First-principles data

At the PBE+D3 level, AlGaNP (space group P3m1) (at 3 GPa) shows a volume per atom of 15.5 Å³ per atom.
At the r2SCAN+rVV10 level, Bi2ClSbY2 (space group P3m1) shows a volume per atom of 31.9 Å³ per atom.